RPBE//rev-vdW-DF2 run on MoBr2* → MoBr* + Br* on the Si-terminated (10-11) surface of hexagonal MoSi2 (remark: this method puts whole depositions too far uphill; the surface itself rearranges) finished: energy change of the surface reaction, each species adsorbed on its own = -0.32 eV
r2SCAN+rVV10 run on adsorbate-free Ta(110), reaction OMe* + H* → MeOH (ligand's removal by adsorbed hydrogen; following MeOH → OMe* + H*), 1.23 nm² cell (remark: not checked against measurements) finished: reaction energy with products at infinite separation = 3.77 eV, reaction energy, final state = products on the surface before desorption = 2.65 eV, E_des of the gaseous product = 1.11 eV
HSE06-D3(BJ)//r2SCAN+rVV10 run on otherwise clean Ge(001)-2×1, reaction SiHCl2* → SiHCl* + Cl* (decomposition of an adsorbed fragment; the group's Cl moves to a surface Ge atom that is three or more bonds from its site, and its Si atom bonds to a surface Ge atom that is two bonds from its site) at the two atoms of one dimer (Ge-SiHCl2 and Ge-H), 2.56 nm² cell (remark: not checked against measurements; the reference surface relaxed to a lower form) finished: reaction energy into the product at the optimal site identified = 0.06 eV
optB88-vdW//rev-vdW-DF2 run on SiH* → H* + Si* on Co/Si-terminated CoSi2(110) (remark: not checked against measurements) finished: energy change of the surface reaction, each species adsorbed on its own = 0.27 eV
optB88-vdW//rev-vdW-DF2 run on reaction AlH(dmap)* → Al(dmap)* + H* on Al/Cu-terminated θ-CuAl2(101), dmap: 1-dimethylamino-2-propoxide (remark: this method puts whole depositions too far uphill) finished: energy change of the surface reaction, each species adsorbed on its own = 0.01 eV
rev-vdW-DF2 run on reaction AlH3(N(CH3)3)* → AlH3* + N(CH3)3* on Al-terminated D023-ZrAl3(110) (remark: this method puts whole depositions too far uphill) finished: energy change of the surface reaction, each species adsorbed on its own = -0.21 eV
rev-vdW-DF2 run on reaction CHCHCCH(O)CH2CH2CCH* + O* → CHCHCCH(O)CH2CH2CC* + OH* on the Rh(100) surface (remark: not checked against measurements) finished: energy change of the surface reaction, each species adsorbed on its own = -0.06 eV
RPBE//rev-vdW-DF2 run on splitting of adsorbed HCHO into adsorbed CH2 and one oxygen adatom on the nitrogen-terminated (10-11) plane of epsilon-phase TaN (remark: not checked against measurements) finished: energy change of the surface reaction, each species adsorbed on its own = -1.42 eV
RPBE//r2SCAN+rVV10 run on OH-terminated α-cristobalite SiO2(101) with 4.9 OH nm⁻² as single silanols, reaction O-InMe2* + OH → O-InMe(OH)* + Me (ligand's substitution by a radical; following O-H* + InMe3 → O-InMe2* + CH4; the grafted In is bonded to one O and one OH of the surface), 1.63 nm² cell (remark: not checked against measurements) finished: E(separated products) − E(separated reactants) = -1.40 eV, reaction energy from separated reactants to separated products at the most favorable site found = -1.53 eV, reaction energy ΔEr before product desorption, referenced to the separated reactants = -1.43 eV, desorption energy E_des of the gaseous product = 0.03 eV
PBE0-D3(BJ) on r2SCAN+rVV10 geometries run on amorphous Ta2O5, reaction Ta-O + HBr → Ta-Br + H-O of one molecule with one Ta-O bond, at one 1.89 Å bond picked for a low transition state, with the attacked Ta bonded to 5 O, and the leaving O to 2 Ta at an angle of 160° to the bond (remark: the same calculation in r2SCAN+rVV10 missed its lab check on reaction energies; a learned potential made the glass; the search is unsure in glasses with a metal; the molecule splits at another bond first; the attacked bond doesn't fully break) finished: ΔE_rxn (vs. free molecule + empty glass, negative = favourable) = 0.17 eV
r2SCAN+rVV10//rev-vdW-DF2 run on the reaction HCOOH* → HCO* + OH* on Ir(211) precovered with 9.1 CO per nm², 1.09 nm² cell (remark: not checked against measurements) finished: energy change of the surface reaction, each species adsorbed on its own = 0.50 eV
optB88-vdW//rev-vdW-DF2 run on the reaction Si3H8* → SiH3SiH2SiH2* + H* on Co/Si-terminated CoSi(100) precovered with 3.4 CH2CHCH2 per nm², 1.17 nm² cell (remark: not checked against measurements; the layer rearranges into a higher form than its reference, and a lower one may exist; it may split as it lands) finished: energy change of the surface reaction, each species adsorbed on its own = 0.28 eV
optB88-vdW//rev-vdW-DF2 run on the reaction Sc(cyclo[CCHCHCHCH])CpCl* → ScCpCl* + cyclo[CCHCHCHCH]* on Sc/Si-terminated ScSi(010) (axes c < a < b) (remark: this method puts whole depositions too far uphill) finished: energy change of the surface reaction, each species adsorbed on its own = 0.93 eV
r2SCAN+rVV10//rev-vdW-DF2 run on reaction SiOCH(CH3)2* → CH3CH(CH3)O* + Si* on Si/Ti-terminated C54-TiSi2(131) (axes a < b < c) (remark: not checked against measurements) finished: energy change of the surface reaction, each species adsorbed on its own = -0.44 eV
RPBE//rev-vdW-DF2 run on reaction Me-amd* → CH3NC(CH3)NCH2* + H* on Ru(10-15) precovered with 23.6 B per nm², 1.35 nm² cell, Me-amd: N,N'-dimethylacetamidinate (remark: not checked against measurements; the surface itself rearranges; the layer rearranges into a higher form than its reference, and a lower one may exist; the search may have missed a lower arrangement of the layer) finished: energy change of the surface reaction, each species adsorbed on its own = -0.90 eV
rev-vdW-DF2 run on loss of one F atom from adsorbed AlHF2 to the surface, forming AlHF* and F*, on Al-terminated Ni2Al3(10-11) (remark: this method puts whole depositions too far uphill) finished: energy change of the surface reaction, each species adsorbed on its own = 0.24 eV
r2SCAN+rVV10 run on OSG network (SiCOH) of composition Si32C16O48H32 whose bridging units are 25% CH2, reaction Si-O + CH3OH → Si-OCH3 + H-O of one molecule with one Si-O bond, at one 1.62 Å bond picked as typical, with the attacked Si bonded to 4 O, and the leaving O to 2 Si at an angle of 128° to the bond (remark: this method missed its lab check on reaction energies; the glass is a bond-switching model) finished: ΔE_rxn (vs. free molecule + empty glass, negative = favourable) = 1.11 eV
optB88-vdW//rev-vdW-DF2 run on reaction Hf(N(CH3)2)(NH3)(Cp)* → Hf(N(CH3)2)(NH2)(Cp)* + H* on Hf/N-terminated HfN(100) (remark: this method puts whole depositions too far uphill) finished: energy change of the surface reaction, each species adsorbed on its own = -2.00 eV
optB88-vdW//rev-vdW-DF2 run on loss of one I atom from adsorbed SiBr2I to the surface, forming SiBr2* and I*, on Si-terminated Mo5Si3(110) (remark: not checked against measurements) finished: energy change of the surface reaction, each species adsorbed on its own = -1.09 eV
RPBE//rev-vdW-DF2 run on the reaction HfF* → Hf* + F* on Si-terminated HfSi(210) (axes b < c < a) (remark: this method puts whole depositions too far uphill) finished: energy change of the surface reaction, each species adsorbed on its own = 1.08 eV
rev-vdW-DF2 run on SiH3CH3(ads) → SiH2CH3(ads) + H(ads) on Mo3Si(110) (Si termination, C precoverage 11.1 nm⁻²), 1.35 nm² cell (remark: not checked against measurements; the surface itself rearranges; the layer rearranges into a lower form than its reference; an adsorbed state may be short-lived; it may split as it lands; the layer has a lower arrangement that the search missed; may include a further rebuilding of the surface) finished: energy change of the surface reaction, each species adsorbed on its own = -0.67 eV
r2SCAN on r2SCAN+rVV10 geometries run on non-crystalline ZnSnO3, reaction Zn-O + HCl → Zn-Cl + H-O of one molecule with one Zn-O bond, at one 1.93 Å bond picked as typical, with the attacked Zn bonded to 4 O, and the leaving O to 3 Zn and 1 Sn at angles of 110°, 119° and 126° to the bond (remark: the same calculation in r2SCAN+rVV10 missed its lab check on reaction energies; a learned potential made the glass; other bonds change too; the search is unsure in glasses with a metal; the molecule falls apart with no barrier; the attacked bond doesn't fully break; the energy may include a settling of the glass) finished: ΔE_rxn (vs. free molecule + empty glass, negative = favourable) = 0.67 eV
RPBE//rev-vdW-DF2 run on the reaction Al(CH3)F2* → AlF2* + CH3* on Al-terminated NiAl(100) (remark: this method puts whole depositions too far uphill) finished: energy change of the surface reaction, each species adsorbed on its own = 0.09 eV
r2SCAN+rVV10 run on Si0.5Ge0.5(100)-(2×1), with one Cl on each dimer atom, etch step (*GeCl)(*Si)2SiCl + H(g) → (*Si)2SiHCl + *GeCl• (H• breaking the Si-Ge dimer bond, from the Si side), at a site where one Si atom starts bonded to Cl at 2.05, Si at 2.35, Si at 2.36, Ge at 2.47 Å, 1.22 nm² cell (remark: not checked against measurements; one random arrangement of the alloy) finished: E(product) − E(separated reactants) = -1.53 eV
HSE06-D3(BJ)//r2SCAN+rVV10 run on bixbyite Y2O3(111) with a fluorinated surface holding 9.3 F per nm², etch step *YF3 + *O + HF(g) + H2O(g) → *YF3-F + *O-H + H2O(g) (HF splitting its H-F bond over YF3 and O, with H2O as the proton's relay), 1.94 nm² cell (remark: not checked against measurements; an adsorbed atom ends beneath the surface; the surface has many forms, and lower ones may exist) finished: reaction energy from separated reactants to separated products at the most favorable site found = -0.62 eV
HSE06-D3(BJ)//r2SCAN+rVV10 run on α-AlF3(01-12) with one added AlF3 unit, ligand transfer F* + Sn(acac)2 → acac* + SnF(acac), which hands acac to the added Al atom (originally bonded to 5 F), 1.92 nm² cell (remark: not checked against measurements; the product has a lower form) finished: ΔE (most strongly bound state found → separated products) = 2.47 eV
r2SCAN+rVV10 run on OSG (SiCOH) with one methyl group per three Si atoms (modeled as Si30C10O55H30), reaction Si-CH3 + CH3OH → Si-OCH3 + CH4 of one molecule with one Si-CH3 bond, at one 1.84 Å bond picked as typical, with the attacked Si bonded to 3 O and 1 C, and the leaving C to 3 H and 1 Si at angles of 109°, 111° and 112° to the bond (remark: this method missed its lab check on reaction energies; the glass is a bond-switching model) finished: ΔE_rxn (vs. free molecule + empty glass, by-product removed to the gas phase, negative = favourable) = -1.28 eV
HSE06-D3(BJ)//r2SCAN+rVV10 run on slab of Si(110) whose top-layer atoms are each capped with one H, etch step (*Si)Si(OH)3 + H2O(g) + H2O(g) → *SiH + H2O(g) + Si(OH)4(g) (H2O breaking the last Si-Si back bond, with a second H2O as the proton's relay; once the site has reacted with 2 H2O), 1.25 nm² cell (remark: not checked against measurements; may include the relief of strain in an etched pit) finished: E(separated products) − E(separated reactants) = -2.23 eV, reaction energy before product desorption (relative to isolated reactants) = -2.98 eV, desorption energy E_des of both gas-phase products = 0.75 eV
optB88-vdW//rev-vdW-DF2 run on dissociation of adsorbed Si2H6 into 2 adsorbed SiH3 on Mo(110) at an I precoverage of 6.2 nm⁻², 1.12 nm² cell (remark: not checked against measurements; it may split as it lands; an adsorbed state may be short-lived) finished: energy change of the surface reaction, each species adsorbed on its own = -1.12 eV
r2SCAN+rVV10//rev-vdW-DF2 run on H transfer from adsorbed CH3CH(CH2)NC(CH2)NCH(CH3)CH3 to the Ni/Si-terminated NiSi(010) surface (unit cell with b < a < c) to give CH3CH(CH3)NC(CH2)NCH(CH2)CH2* and H* (remark: not checked against measurements; the surface itself rearranges) finished: energy change of the surface reaction, each species adsorbed on its own = 0.23 eV
rev-vdW-DF2 on r2SCAN+rVV10 geometries run on non-crystalline GeSe, reaction Ge-Se + HF → Ge-F + H-Se of one molecule with one Ge-Se bond, mean over 3 typical bonds (remark: the same calculation in r2SCAN+rVV10 missed its lab check on reaction energies; a learned potential made the glass; many such bonds gave no path; at some sites the attacked bond doesn't fully break) finished: ΔE_rxn (vs. free molecule + empty glass, negative = favourable) = 0.59 eV
RPBE//r2SCAN+rVV10 run on (001)-oriented tetragonal SrTiO3 with a clean SrO-terminated surface, etch step PF3(g) → F (on 3 Sr and 1 Ti) + PF2 (on 1 O and 2 Sr), with the surface's Ti-O, Sr-O and Sr-O parted (PF3 breaking its P-F bond), 1.21 nm² cell (remark: not checked against measurements) finished: E(product) − E(separated reactants) = -2.54 eV